First-principles data

| formula | symmetry | system | lab value | functional | remark | net spin moment [μB per atom] |
|---|---|---|---|---|---|---|
| cubic manganese disulfide | Fd-3m | - | - | PBEsol | - | 0.94 |
| tetragonal Fe2 Hf1 O6 Pb1 | P4/mmm | pressurized to 6 GPa | - | SCAN | doubtful | 0.45 |
| cubic manganese ferrite | F-43m | - | MnFe2O4 (spinel, Fd-3m): saturation moment per atom = 0.714 μB (0 K) | HSE06 | - | 1.43 |
| orthorhombic Co4 Fe2 Mn1 Ni5 | Pmmm | - | - | LDA | - | 1.23 |
| Mg2Co3Pt3C2 | P-4m2 | - | - | WC | - | 0.38 |
| orthorhombic Fe9 Ge1 Pt2 | Cmmm | -1.5% uniaxial deformation along [100], cell otherwise fixed | - | PBE | - | 1.90 |
| hexagonal Cr3 Hf9 Mn1 Mo1 | P63/mmc | - | - | PBE | - | 0.11 |
| tetragonal Co1 Mn1 O6 Sr2 | P4/mmm | - | - | LDA | - | 0.48 |
| tetragonal Ge1 V1 Zn2 | P4/mmm | in the unit cell of HfZn2Ge | - | PBE | - | 0.45 |
| hexagonal Co3 Si2 | P-6m2 | in the unit cell of Ru3Si2 | - | LAK | - | 0.95 |
| Sr4Fe4O11 | Cmmm | -3% uniaxial strain along [001], other dimensions held | - | r2SCAN | - | 0.91 |
| SrCaRu2O6 | Amm2 | +0.8% uniaxial strain along [001] | - | AM05 | doubtful | 0.00 |